First-principles data

[HSE06 with spin-orbit coupling] PdSeS (#19): overall share of the valence edge's spins on one axis in HSE06 = 55 %, valley splitting of the valence edge in HSE06 = 0.000 meV, share of Rashba's pattern in the valence edge's spins in HSE06 = 0.00 %
[r²SCAN] WMo2Tc (Fm-3m), (311) surface: work function = 4.06 eV
[Boltzmann equation in r2SCAN+U] CuAuO2 (#14), temperature: 300: mean lattice thermal conductivity at 300 K by the Boltzmann equation in r2SCAN+U = 11.59 W/(m K), lattice thermal conductivity in its worst direction at 300 K by the Boltzmann equation in r2SCAN+U = 9.38 W/(m K), ratio of the best direction's lattice thermal conductivity to the worst's at 300 K by the Boltzmann equation in r2SCAN+U = 1.61, mean width of the phonons, as a share of their frequency, at 300 K by the Boltzmann equation in r2SCAN+U = 0.97 %, share of the lattice thermal conductivity that is tunnelling between modes at 300 K by the Boltzmann equation in r2SCAN+U = 1.32 %
[r²SCAN] Ba4Re6O19 (1 1 1) surface (#197): surface energy = 1.03 J/m2
[r²SCAN] FeAl (P4/mmm), (110) surface: surface energy = 1.90 J/m2
[phonons at Γ and the response to a field (r2SCAN)] RbSnGe2As3 (#62), temperature: 300, bands: hse06, carriers: holes, doping: 19: static permittivity, as AMSET was given it = 11.4, polar phonon's effective energy = 13 meV
[r²SCAN] Mg3H4O (01-14) surface (#156): surface energy = 0.50 J/m2
[HSE06] CsRbZnSiTe4 (#15), spin-unpolarized: calculated band gap = 2.10 eV